First-principles data

Q: What does PET-OMat-S (machine-learned potential) give for ordered ZnS$_{0.75}$Se$_{0.25}$ in P3m1, trigonal?
A: The volume is 21.0 Å³ per atom.